Q: What does rev-vdW-DF2 give for SiPh(OMe)3 adsorbed on bare TiN(100) (coverage 0.56 per nm², intact)?
A: The shortest C-Ti bond length between adsorbate and surface is 2.31 Å.

Task: estimate the r2SCAN+rVV10 result for CH₄/C54-TiSi₂(001), clean surface (coverage 0.64 per nm², intact) (remark: the thin slab distorts; the surface is metastable, as it has a lower form).
Answer: shortest C-Ti bond length between adsorbate and surface 2.78 Å and largest C-H bond length change upon adsorption 0.012 Å

Task: estimate the r2SCAN+rVV10 result for CF₂ on anatase TiO₂(101) after fluorination to 5.2 terminal and 5.2 bridging F per nm² (coverage 0.86 per nm², intact) (remark: at best metastable, as a reacted form is lower in r2SCAN+rVV10).
Answer: shortest C-Ti bond length between adsorbate and surface 2.38 Å and largest C-F bond length change upon adsorption -0.032 Å